Formula & Case & Functional & Remark & ¹¹⁵In NMR quadrupolar coupling parameter C_Q [MHz] \\
\hline
amorphous multicomponent oxide with In, Ga and Zn cations in a mole ratio of 2:1:1 & In atom (bonded to 6 O; 3.82 Å from the defect) at an O vacancy holding one H (charge +1; as H on metal; the missing O was bonded to 3 In and 1 Ga; nearest metals In at 2.0 Å, Ga at 2.0 Å, In at 2.7 Å, In at 3.3 Å and Ga at 3.6 Å) & HSE06 on r2SCAN geometries & such values missed their lab check, which had only other elements; a learned potential made the glass & -211 \\